r2SCAN gives Mg4NiO5 (Fdd2) a largest atomic moment of 1.64 μB and a lead of parallel spins over the best other order of -3 meV per magnetic atom.